Simulation summary

Formula; Symmetry; Method; Result
Al2Mg4La3; C2/m, #12; r²SCAN; "nearest neighbours (Mg–Al) 2.81 Å; nearest neighbours (Mg–Mg) 2.94 Å; nearest neighbours (La–Al) 3.18 Å"
MgNi12B5; Immm; r²SCAN; "reflectance (450 nm) 56 %; reflectance (550 nm) 58 %; reflectance (633 nm) 60 %; reflectance (650 nm) 61 %"
In4Au4La3; Immm, #71; r²SCAN; states at Fermi level with spin-orbit coupling 0.61 per eV per atom
Ag2RaGeS4; I-42m, #121; r²SCAN; "nearest neighbours (Ge–S) 2.22 Å; nearest neighbours (Ag–S) 2.62 Å; nearest neighbours (Ra–S) 3.29 Å"
HgSrKSb; F-43m, #216; r2SCAN+rVV10; distance to the next valence band 0.53 eV
GaMoVTi; F-43m, #216; r²SCAN; "plasma frequency 2.84 eV; rms Fermi velocity 3.34 ×10⁵ m/s; resistivity times mean free path 21.4 ×10⁻¹⁶ Ω m²; spin polarisation of current 2 %"
TaInBa2S6; P2_1/c, #14; r2SCAN+rVV10; "quadrupole coupling size (In) 28.7 MHz; highest NQR line (In) 4.73 MHz; field gradient Vzz (Ta) 3.58 ×10²¹ V/m²; field gradient's asymmetry (Ta) 0.22; quadrupole coupling size (Ta) 274 MHz; highest NQR line (Ta) 58.5 MHz"
ErSO5H; P2_1/c, #14; r²SCAN; "electron density of states mass 1.1 m_e; effective density of conduction states at 300 K 2.7e+19 per cm³; distance to the next conduction band 0.11 eV; hole mass 7.6 m_e; hole density of states mass 6.1 m_e; effective density of valence states at 300 K 3.8e+20 per cm³"
Au2Rh3Ba8; C2/m, #12; r²SCAN; "electrons per atom (filled shells, Ba 5p) 6.0; band centre from the Fermi level (filled shells, Ba 5p) -13.84 eV; electrons per atom (filled shells, Rh 4d) 9.1; band centre from the Fermi level (filled shells, Rh 4d) -1.48 eV; electrons per atom (filled shells, Au 5d) 9.9; band centre from the Fermi level (filled shells, Au 5d) -4.51 eV"
RuZn3K2F12; R-3m, #166; r²SCAN; "nearest neighbours (Ru–F) 1.92 Å; nearest neighbours (Zn–F) 1.97 Å; nearest neighbours (K–F) 2.80 Å"
Sr2Ga7Si; P-4m2; r²SCAN; volume 21 Å³ per atom
PtNi2La; R-3m, #166; r²SCAN; "electrons per atom (filled shells, Pt 5d) 9.0; band centre from the Fermi level (filled shells, Pt 5d) -3.62 eV"